{"formula": "CuGaOS", "sg": "P21/c", "case": "N on O's site", "xc": "DD-RSH-CAM", "(0/1-) thermodynamic transition level above the valence band edge [eV]": 0.13, "(0/1-) thermodynamic transition level below the conduction band edge [eV]": 1.98}
{"formula": "Zn3P2S8", "sg": "P-4n2", "case": "Cl_S center, Wyck. 8i, x/a = 0.03, y/b = 0.24, z/c = 0.37", "xc": "r²SCAN with HSE06 band edges", "remark": "further charges may be stable", "luminescence band width at 300 K for capture of an electron by the defect with charge 0 [eV]": 0.58}
{"formula": "Nb2O2(Se2O5)(SeO3)2", "sg": "Pc", "case": "N on O's site, site 2a at 0.18 0.01 0.05", "xc": "r²SCAN with HSE06 band edges", "zero-phonon energy for electron capture at a centre of charge 0 [eV]": 2.62, "dFC (electron capture, initial charge state 0) [eV]": 1.38, "mean energy of the phonons coupled to electron capture by a center of charge 0 [meV]": 60, "Huang–Rhys factor (lower bound) for electron capture in the 0 charge state": 22.9, "classical ΔEb for nonradiative electron capture at charge 0 [eV]": 0.28, "photoluminescence peak energy for radiative recombination of a conduction-band electron with the defect in charge state 0 [eV]": 1.25}
{"formula": "BaLaCuS3 (001)", "sg": "Pnma", "case": "outermost layer Cu, subsurface S, from the bulk band edges", "xc": "hybrid DFT (HSE06)", "CBM depth below vacuum [eV]": 3.28}